First-principles data

## Li5 P1 S1 in P4/mmm, +1.6% uniaxial strain parallel to [001]
r2SCAN results
ε(0): 15

## As1 Ga1 In1 P1 in Pmm2, -3.6% uniaxial strain parallel to [001]
vdW-DF-C09 results
cell volume per atom: 24 Å³/atom